First-principles data

CN<sub>4</sub>Si<sub>2</sub> in Aea2, Mo<sub>C</sub>; DFT-HSE06; zero-phonon line (ZPL) for hole capture at q = -1: 3.09 eV; relaxation energy E<sub>rel</sub> (hole capture, initial charge -1): 1.47 eV; average phonon energy ⟨ħω⟩ for hole trapping at a defect of charge -1: 83 meV; classical barrier for nonradiative hole capture in charge state -1: 0.45 eV; PL peak position for radiative hole capture by the -1 charge state: 1.62 eV; luminescence band width at 300 K for capture of a hole by the defect with charge -1: 0.86 eV
MgSe<sub>4</sub>Zn<sub>3</sub> in P-43m, Mo<sub>Zn</sub>, alloy with ordered site occupancies; r2SCAN with HSE06 band edges; ZPL energy for electron capture by the +2 charge state: 1.63 eV; reorganisation energy λ for electron capture by a centre of charge +2: 0.35 eV; mean phonon energy E<sub>ph</sub> for capture of an electron by the +2 charge state: 23 meV; lower bound on the electron–phonon coupling strength (Huang–Rhys S) for electron capture at defect charge +2: 15.2; classical electron capture barrier ΔE<sub>b</sub> (initial charge +2): 1.15 eV; full width at half maximum of the emission band at 300 K for electron capture at charge +2: 0.33 eV
Aurivillius-phase SrBi2Ta2O9 in Cmc21, P on Bi's site; r2SCAN with HSE06 band edges; zero-phonon line (ZPL) for hole capture at q = 0: 2.83 eV; relaxation energy E<sub>rel</sub> (hole capture, initial charge 0): 1.06 eV; average phonon energy ⟨ħω⟩ for hole trapping at a defect of charge 0: 39 meV; classical barrier for nonradiative hole capture in charge state 0: 0.73 eV; luminescence band width at 300 K for capture of a hole by the defect with charge 0: 0.60 eV
CdMg<sub>3</sub>Te<sub>4</sub> in P-43m, vanadium dopant on a cadmium site, alloy with ordered site occupancies; r2SCAN+rVV10 with HSE06 band edges (remark: this method missed its lab check on levels); ZPL energy for electron capture by the +1 charge state: 1.55 eV; reorganisation energy λ for electron capture by a centre of charge +1: 0.37 eV; mean phonon energy E<sub>ph</sub> for capture of an electron by the +1 charge state: 22 meV; lower bound on the electron–phonon coupling strength (Huang–Rhys S) for electron capture at defect charge +1: 16.3; classical electron capture barrier ΔE<sub>b</sub> (initial charge +1): 0.95 eV; full width at half maximum of the emission band at 300 K for electron capture at charge +1: 0.33 eV
MgAl2O4 spinel in Fd-3m, interstitial Si; r2SCAN with HSE06 band edges (remark: a lower state may be missing; an unsure finite-size correction); zero-phonon line (ZPL) for hole capture at q = +2: 4.04 eV; relaxation energy E<sub>rel</sub> (hole capture, initial charge +2): 2.80 eV; luminescence band width at 300 K for capture of a hole by the defect with charge +2: 1.08 eV
Al<sub>8</sub>As<sub>7</sub>Sb in F-43m, Ir<sub>Al</sub>, ordered alloy, 16e site, first shell of 3 As and 1 Sb atoms, mean neighbour distance 2.49 Å; DD-RSH-CAM; ZPL energy for electron capture by the +1 charge state: 1.11 eV; reorganisation energy λ for electron capture by a centre of charge +1: 0.22 eV; mean phonon energy E<sub>ph</sub> for capture of an electron by the +1 charge state: 25 meV; lower bound on the electron–phonon coupling strength (Huang–Rhys S) for electron capture at defect charge +1: 8.7; classical electron capture barrier ΔE<sub>b</sub> (initial charge +1): 0.90 eV; luminescence band maximum for radiative capture of an electron by the defect with charge +1: 0.89 eV
HfSiO4 in I41/amd, N on O's site; r2SCAN with HSE06 band edges (remark: this method missed its lab check on levels); ZPL energy for electron capture by the 0 charge state: 4.63 eV; reorganisation energy λ for electron capture by a centre of charge 0: 1.13 eV; mean phonon energy E<sub>ph</sub> for capture of an electron by the 0 charge state: 70 meV; lower bound on the electron–phonon coupling strength (Huang–Rhys S) for electron capture at defect charge 0: 16.2; classical electron capture barrier ΔE<sub>b</sub> (initial charge 0): 2.70 eV; full width at half maximum of the emission band at 300 K for electron capture at charge 0: 0.71 eV
AlGa<sub>3</sub>P<sub>4</sub> in P-43m, vanadium dopant on a gallium site, alloy with ordered site occupancies; DD-RSH-CAM (remark: this method missed its lab check on levels); zero-phonon line (ZPL) for hole capture at q = -1: 1.65 eV; relaxation energy E<sub>rel</sub> (hole capture, initial charge -1): 0.22 eV; average phonon energy ⟨ħω⟩ for hole trapping at a defect of charge -1: 35 meV; lower-bound Huang-Rhys factor for capture of a hole by the defect with charge -1: 6.4; classical barrier for nonradiative hole capture in charge state -1: 2.28 eV; PL peak position for radiative hole capture by the -1 charge state: 1.43 eV